DFT results

Compound & Symmetry & System & Method & Remark & Result \\
\hline
ScZrIn & - & (100)-oriented film, t ≈ 8 Å, outermost In atoms replaced with Ga & r²SCAN & - & electronic DOS in a window of about ±0.2 eV centered on the Fermi energy 1.001 states/eV per atom \\
HfZrRuRh & F-43m & (110) surface, 9.1 Å film & r²SCAN+rVV10+SOC & - & electronic DOS in a window of about ±0.2 eV centered on the Fermi energy 0.511 states/eV per atom \\
Ti2V2CN3 & R-3m & (11-20) surface, 5.9 Å film & LDA & - & electronic DOS in a window of about ±0.2 eV centered on the Fermi energy 0.513 states/eV per atom \\
V$_{2}$Ir$_{3}$Al & P4/mmm, No. 123 & - & HSEsol+SOC & - & electronic DOS in a window of about ±0.2 eV centered on the Fermi energy 0.592 states/eV per atom \\
SrAg$_{2}$Al$_{2}$ (100) & I4/mmm, No. 139 & 4.3 Å thin film & rev-vdW-DF2 & doubtful & electronic DOS in a window of about ±0.2 eV centered on the Fermi energy 0.726 states/eV per atom \\
MgPt$_{2}$Al (100) & I4/mmm, No. 139 & 6.1 Å thin film & LDA & - & electronic DOS in a window of about ±0.2 eV centered on the Fermi energy 0.425 states/eV per atom \\
Pt$_{3}$Sn (0001) & P6$_{3}$/mmc, No. 194 & 6.9 Å thin film & GGA-PBEsol & - & electronic DOS in a window of about ±0.2 eV centered on the Fermi energy 1.009 states/eV per atom \\
Rh$_{2}$NiIn$_{3}$ (10-10) & P-3m1, No. 164 & 7.8 Å thin film & r²SCAN & - & electronic DOS in a window of about ±0.2 eV centered on the Fermi energy 0.477 states/eV per atom \\
La3PSe2 & C2/m & (010) surface, 12.7 Å film & HSE12s & - & electronic DOS in a window of about ±0.2 eV centered on the Fermi energy 0.435 states/eV per atom \\
MoNi3 & Pmmn & (001) surface, 13.2 Å film & HSE & - & electronic DOS in a window of about ±0.2 eV centered on the Fermi energy 0.436 states/eV per atom \\
ordered Hf$_{0.5}$Ti$_{1.5}$P (100) & I4mm, No. 107 & 7.2 Å thin film & HSE & - & electronic DOS in a window of about ±0.2 eV centered on the Fermi energy 0.709 states/eV per atom \\
Rh$_{3}$Al$_{4}$ (0001) & R-3m, No. 166 & 13.4 Å thin film & GGA-PBEsol & - & electronic DOS in a window of about ±0.2 eV centered on the Fermi energy 0.473 states/eV per atom \\
TiTaMoIr & F-43m & - & GGA-PBEsol & - & electronic DOS in a window of about ±0.2 eV centered on the Fermi energy 0.302 states/eV per atom; Fermi velocity averaged over the Fermi surface 4.825 10⁵ m/s; polycrystalline shear modulus in the Voigt-Reuss-Hill approximation 122.7 GPa; aggregate Young's modulus Y (VRH) 317.0 GPa; second-order elastic constant C$_{11}$ 467.8 GPa; second-order elastic constant C$_{12}$ 146.5 GPa \\
Pd$_{2}$AgSb & - & (110)-oriented film, about 9 Å thick, orientation given in the ordered crystal's axes, with gold in place of the outermost silver & mBEEF & - & electronic DOS in a window of about ±0.2 eV centered on the Fermi energy 0.512 states/eV per atom \\
Pt3Pd2Cu & P-3m1 & (10-10) surface, 9.4 Å film & LDA & - & electronic DOS in a window of about ±0.2 eV centered on the Fermi energy 1.594 states/eV per atom \\
Cu$_{2}$Ni$_{3}$Sn$_{2}$ (010) & Cm, No. 8 & 9.7 Å thin film & LDA & - & electronic DOS in a window of about ±0.2 eV centered on the Fermi energy 0.713 states/eV per atom \\
PdGeSe$_{4}$ & P2/m, No. 10 & - & HSE12s & - & electronic DOS in a window of about ±0.2 eV centered on the Fermi energy 0.131 states/eV per atom \\
MgYPd (10-10) & P-62m, No. 189 & 19.2 Å thin film & r²SCAN+D3(BJ)-ATM & - & electronic DOS in a window of about ±0.2 eV centered on the Fermi energy 0.788 states/eV per atom \\
Pt$_{3}$Pd$_{2}$Zn$_{4}$ (10-11) & P-3m1, No. 164 & 10.1 Å thin film & BLYP & - & electronic DOS in a window of about ±0.2 eV centered on the Fermi energy 0.325 states/eV per atom \\
V2MoO6 & P42/mnm & (001) surface, 12.3 Å film & HSE & - & electronic DOS in a window of about ±0.2 eV centered on the Fermi energy 0.087 states/eV per atom; spin polarization near E$_{F}$ 98.37 %; largest local spin magnetic moment μ$_{spin}$ 1.532 Bohr magnetons \\
HfTi$_{2}$Al$_{2}$ (100) & P4/mbm, No. 127 & 7.4 Å thin film & optB88-vdW & - & electronic DOS in a window of about ±0.2 eV centered on the Fermi energy 1.259 states/eV per atom \\
Y$_{2}$NiGe & P2$_{1}$/m, No. 11 & - & LDA & - & electronic DOS in a window of about ±0.2 eV centered on the Fermi energy 0.518 states/eV per atom \\
Ti3Mo & Imma & (110) surface, 9.0 Å film & SOGGA & - & electronic DOS in a window of about ±0.2 eV centered on the Fermi energy 1.498 states/eV per atom \\
PdV2Te6 & C2/m & sheet, 1 layer & r²SCAN+rVV10 & - & electronic DOS in a window of about ±0.2 eV centered on the Fermi energy 0.489 states/eV per atom; spin polarization near E$_{F}$ 59.24 %; largest local spin magnetic moment μ$_{spin}$ 1.693 Bohr magnetons \\